Crystal	Space group	Case	Functional	Peak relaxation-time-normalized power factor at 300 K [×10¹⁰ W/(m K² s)]	Peak relaxation-time-normalized power factor at 600 K [×10¹⁰ W/(m K² s)]	Peak relaxation-time-normalized power factor at 900 K [×10¹⁰ W/(m K² s)]
SSeSi	No. 46	electron carriers	HSE06+SOC	5.4	14	26